[r2SCAN+rVV10] hydroxyl-terminated monoclinic HfO2(-111) with 2.3 terminal and 2.3 bridged OH per nm², band of the skeletal bend at W bonded to five F and two O (mixed with the Hf-F stretch of F bonded to Hf and W; skeletal bend at Hf bonded to F and six O; the 2nd highest in wavenumber of 3 such; 3 modes per cell) at the reacting site after the step O-H* + WF6 → O-WF5* + HF, 1.3 nm² per periodic cell (remark: such values missed their lab check in r2SCAN+rVV10; the product may have lower forms; less sure, as it couples to atoms that were held): lowest harmonic normal-mode frequency within the band = 403 cm^-1, harmonic wavenumber of the highest mode in the band = 450 cm^-1, harmonic IR band position for out-of-plane polarization = 415 cm^-1, harmonic wavenumber for an electric field parallel to the surface = 424 cm^-1
[r2SCAN+rVV10] AlN(0001) face with θ_OH = 3/4 and θ_H2O = 1/4 on the topmost Al sites, etch step *Al + *OH + HF(g) + NH3(g) → *Al-F + H2O(g) + NH3(g) (HF turning OH into H2O, with NH3 as the proton's relay), A_cell = 1.00 nm² (remark: not checked against measurements; a barrierless path may exist; a higher saddle may lie on the way; other bonds change too; the polar slab has an unscreened field; the saddle covers only a later part of the step; the saddle covers only part of the step; the surface is metastable, as it has a lower form): reverse activation energy relative to the adsorbed products = 0.70 eV
[RPBE] single Ru adatom on Cu(111) covered by one pseudomorphic Al layer (remark: not checked against measurements; the adatom is metastable, as it's lower once it enters or rearranges the surface; it may sink or react before it hops; the adatom is partly embedded, or the surface buckles under it; the added element's arrangement is assumed): activation energy for adatom exchange with a surface atom = 0.007 eV
[PBE0-D3(BJ)//ωB97X-D3(BJ)] dissociative electron attachment to gas-phase SiHCl2I yielding Cl⁻ and SiHClI (remark: not checked against measurements): thermochemical reaction threshold ΔE(0 K) = 0.96 eV
[DFT (r2SCAN)] TiSi2 [Fddd, No. 70], free-standing (111) slab, 0.87 nm thick,, a < b < c, 14 atomic layers, both surfaces Si-terminated and cut 0.28 Å above the next Si layer, T = 300 K, transport along [1-10], projected onto atomic spheres (remark: partly reconstructed from the ideal cut): layer-resolved ballistic conductance fraction (layer 1 from the top, Si plane) = 3.1 %, layer-resolved ballistic conductance fraction (layer 2 from the top, Si plane) = 4.1 %, layer-resolved ballistic conductance fraction (layer 3 from the top, Si plane) = 3.3 %, layer-resolved ballistic conductance fraction (layer 4 from the top, Ti plane) = 17.8 %, layer-resolved ballistic conductance fraction (layer 5 from the top, Ti plane) = 18.0 %, layer-resolved ballistic conductance fraction (layer 6 from the top, Si plane) = 1.8 %
[HSE06-D3(BJ)//r2SCAN+rVV10] bare InP(110), reaction SiMe3(NMe2) → SiMe3* + NMe2* (dissociative adsorption), 1.47 nm² cell (remark: r2SCAN+rVV10 missed its lab check on barriers): Ea from the adsorbed state = 1.37 eV, ΔETS with reactants at infinite separation as reference = 0.10 eV, reverse barrier = 0.94 eV, overall energy barrier (largest rise from any state to a later one) = 1.37 eV
[r2SCAN ΔSCF] amorphous InGaZnO4 with a low mass density of 5.24 g cm⁻³, O atom (of a hydroxyl; neighbours Zn at 2.12 Å (which has 4 O), In at 2.29 Å (5 O), In at 2.60 Å (6 O); H at 0.986 Å; 0.99 Å from the defect) at interstitial H (charge +1; as a hydroxyl; nearest metals Zn at 2.6 Å, Zn at 2.6 Å, In at 2.8 Å, In at 2.9 Å and Ga at 3.2 Å) (remark: a learned potential made the glass; without the cell's charged background, about 0.2 eV higher per unit of positive charge): O 1s binding energy relative to the average for oxygen in the defect-free film = 0.50 eV
[ωB97M-V//ωB97X-D3(BJ)] the gas-phase dissociation SeMe(SH)⁺ → Se(SH)⁺ + CH3 (remark: not checked against measurements; a ground state's spin is unsure): dissociation energy (T = 0 K) = 3.21 eV
[ωB97M-V//ωB97X-D3(BJ)] gaseous AsH(NH2), name: amidohydridoarsenic: energy change on structural relaxation of the cation after vertical ionization = -0.29 eV, negative-ion energy change on relaxing from the neutral's geometry = -0.50 eV
[HSE06 ΔSCF on r2SCAN+rVV10 geometries] low-cristobalite SiO2 (101) facet terminated by single silanols at 4.9/nm², N atom (in C8H26N4Zr; bonded to H, 2 C and Zr; donating an H bond to O) of reacted Zr(NMe2)4 (turned into C8H26N4Zr (with H2 from the slab, on O)), at a coverage of 0.61/nm² (remark: not checked against measurements; other products may be lower): N 1s binding energy shift with respect to N bound to 2 C and one Zr in gas-phase TDMAZr = 1.85 eV
[hybrid DFT (HSE06)] β-Ga2O3 [C2/m, No. 12], V(Ga), charge 0, spin 1/2, on the Ga site with 4 O at a mean 1.84 Å, about C1 symmetry, nucleus: O with 3 Ga at 1.84 to 1.92 Å, 2.56 Å from the atom with the most spin (remark: this charge is never the stable one): isotropic part of the ¹⁷O hyperfine tensor = -4.94 MHz, ¹⁷O dipolar hyperfine coupling T (A∥ = a_iso + 2T) = -2.73 MHz, eQV_zz/h at the ¹⁷O nucleus = 6.91 MHz, electric field gradient asymmetry parameter = 0.09, spin density integrated over the atom's Voronoi cell = 0.013 electrons, PAW-sphere s spin population of the atom = 0.001 electrons
[optB86b-vdW on r2SCAN geometries] Ta2AlC [P63/mmc, No. 194], interstitial Co diffusion (remark: not checked against measurements): Em in the (001) plane = 0.75 eV, upper limit on the migration energy for diffusion in all three dimensions = 6.25 eV, highest saddle-point energy along the Co diffusion path relative to bulk Co = 1.31 eV
[r2SCAN+rVV10] otherwise H-saturated Si(110) surface, band of the torsion of SiH bonded to Si (mixed with the wag of H bonded to two Si; one mode per cell) at the reacting site after the step Si2H5* → SiH* + SiH4(g) (at two bonded surface atoms (Si-Si2H5 and Si-H)), 1.3 nm² per periodic cell (remark: the product may have lower forms; less sure, as it couples to atoms that were held): band position (harmonic approximation) = 451 cm^-1, harmonic wavenumber ν̃ of the deuterated analogue (D instead of H) = 332 cm^-1
[ωB97M-V//ωB97X-D3(BJ)] the gas-phase dissociation Ti(C5Me5)(OMe)3⁻ → Ti(C5Me5)(OMe)2⁻ + OCH3 (remark: not checked against measurements; a ground state's spin is unsure): dissociation energy (T = 0 K) = 4.13 eV
[rev-vdW-DF2//r2SCAN+rVV10] (10-14) facet of CoCl2, reaction Co(PEt3)* + PEt3(g) → Co(PEt3)2* at a top Co atom (originally bonded to 5 Cl), 1.49 nm² slab cell (remark: not checked against measurements; another spin state is close in energy; crowded by its periodic images; its electronic state is in doubt): energy of reaction for ligand uptake = -0.80 eV
[rev-vdW-DF2] Al(dmap)I adsorbed on Al-terminated θ-CuAl2(001), dmap: 1-dimethylamino-2-propoxide: minimum Al-Al bond length between adsorbate and surface = 2.57 angstrom, shortest interfacial O–Al bond, adsorbate O to surface Al = 1.90 angstrom, longest C-C bond length in the adsorbate = 1.53 angstrom, r(Al–O) within the adsorbate = 1.87 angstrom, r(C–O) within the adsorbate = 1.45 angstrom, r(Al–N) within the adsorbate = 2.10 angstrom
[hybrid DFT (HSE06)] B-Ta2O5, Hf(Ta), Δμi = 0 for all elements, relative to the elemental phases (remark: a hybrid suits this metal reservoir poorly; not checked against measurements): midgap formation energy = -0.46 eV, defect charge state q (EF at midgap) = -1 e, defect formation energy at the valence band maximum (q = +1) = 0.08 eV, defect formation energy at the valence band maximum (q = -1) = 1.92 eV
[r2SCAN + a Boltzmann size-effect model] CaPd2P2 [I4/mmm, No. 139], (111) single crystal, transport along [1-10], fully diffuse surface scattering (p = 0) (remark: not checked against measurements; its bulk resistivity comes from a calculation that missed its lab check): line resistivity at 295 K (5 nm CD, aspect ratio 1) = 68.8 μΩ cm, line resistivity at 295 K (10 nm CD, aspect ratio 1) = 50.3 μΩ cm, line resistivity at 295 K (20 nm CD, aspect ratio 1) = 40.6 μΩ cm
[hybrid DFT (HSE06)] beta-Si3N4, Pt(Si), charge +1, spin 1/2, about Cs symmetry, nucleus: Si with 4 N at 1.71 to 1.74 Å, 3.15 Å from the atom with the most spin (remark: the isotropic part lacks core polarization): ²⁹Si A-tensor principal component of least magnitude = -4.34 MHz, intermediate-magnitude principal value of the ²⁹Si hyperfine tensor = -4.44 MHz, ²⁹Si HF tensor principal value Aii (largest in magnitude) = -9.19 MHz
[r2SCAN+rVV10//rev-vdW-DF2] B-Nb2O5 [C2/c] (remark: not checked against measurements; has imaginary modes): ΔGf(200 °C) from Nb(s) and O2(g, 1 bar), harmonic approximation = -2.603 eV per atom, ΔGf(300 °C) from Nb(s) and O2(g, 1 bar), harmonic approximation = -2.538 eV per atom, ΔGf(400 °C) from Nb(s) and O2(g, 1 bar), harmonic approximation = -2.473 eV per atom
[rev-vdW-DF2 on r2SCAN+rVV10 geometries] single Cr atom on S-deficient freestanding monolayer 1H-WS2, two neighbouring S atoms removed from the top surface (remark: not checked against measurements; assumes that the spin changes freely): top-to-bottom penetration barrier (Eb) from the as-landed adsorbed state = 2.85 eV, bottom-to-top penetration barrier (Eb) from the as-landed adsorbed state = 1.57 eV
[r2SCAN+rVV10] (010) facet of YF3, ligand transfer F* + SiCl2(CH3)2 → Cl* + SiFCl(CH3)2, which hands Cl to a top Y atom (originally bonded to 8 F), 1.66 nm² slab cell (remark: this method missed its lab check on barriers; a higher saddle may lie on the way; the saddle covers only a later part of the step; the saddle covers only part of the step): reverse activation energy from the adsorbed products = 1.09 eV
[transition-state theory on ωB97M-V//r2SCAN+rVV10 with a CCSD(T) cluster correction] Si(001)-2x1:H, reaction Si2H6(g) + H* → Si2H5* + H2(g) (exchange with a surface group; the molecule's Si atom gives one of its own H atoms to the leaving group, and takes the surface's) at a surface Ge atom next to Ge, in-plane supercell area 2.36 nm² (remark: not checked against measurements): base-10 logarithm of the rate constant (s⁻¹) at 800 °C, with the adsorbed state as the initial state = 2.9, base-10 logarithm of the rate constant (s⁻¹) at 1000 °C, with the adsorbed state as the initial state = 4.7
[LAK + Boltzmann transport with a constant mean free path] Sc2Ir [Fd-3m], r2SCAN structure (remark: not checked against measurements): transverse ordinary magnetoresistance Δρ/ρ0 (three-axis mean, B × mean free path = 100 T·nm) = 3.4 %, transverse ordinary magnetoresistance Δρ/ρ0 (three-axis mean, B × mean free path = 1000 T·nm) = 76 %, longitudinal orbital MR (three-axis average, field × mean free path = 100 T nm) = 1.8 %, longitudinal orbital MR (three-axis average, field × mean free path = 1000 T nm) = 22 %